First-principles data

r²SCAN predicts that La2AuSb4 (P-4m2) has a net magnetic moment of 0.00 μB/atom. r²SCAN predicts that AlKGeO4 (P21) has a net magnetic moment of 0.00 μB/atom. r2SCAN+U+rVV10 gives Cu3O2(O2) (P21/c) a net magnetic moment of 0.00 μB/atom. r2SCAN+U predicts that Mn8GdSr7Se8O48 (P1) (remark: the magnetic order is undecided) has a net magnetic moment of 0.19 μB/atom. r²SCAN predicts that IrNb3B4 (Pmmm) has a net magnetic moment of 0.00 μB/atom. r²SCAN gives Cr2K2AsS3 (R-3m) a net magnetic moment of 0.62 μB/atom. r²SCAN predicts that Sn6HfO8 (R-3) has a net magnetic moment of 0.00 μB/atom. r²SCAN predicts that Ti4Ag2SiC2 (P63/mmc) has a net magnetic moment of 0.00 μB/atom. r2SCAN+rVV10 gives Ir5RuLa2 (P-3m1) (remark: the magnetic order is undecided) a net magnetic moment of 0.12 μB/atom. r2SCAN+rVV10 gives CdPb2S3 (Pnma) a net magnetic moment of 0.00 μB/atom. r²SCAN predicts that CaGeSiO5 (P212121) has a net magnetic moment of 0.00 μB/atom. r2SCAN+U predicts that V2PbO7 (C2) has a net magnetic moment of 0.00 μB/atom.